crystal; system; theory; remark; shortest bond length F-Ti (to the surface) [Å]; longest bond length F-Ti (to the surface) [Å]; height above the adsorbate-free surface's top heavy atom [Å]
hydroxylated anatase TiO2(001), with 4.7 terminal OH per nm²; F atom (bonded to 2 Ti of the surface) of reacted MoF6 (split into F5MoO (with O from the slab, on Ti) and F (on Ti)), coverage 0.78 per nm²; r²SCAN+rVV10; "the real surface's full reconstruction is left out; other products may be lower"; 1.90; 2.01; -1.8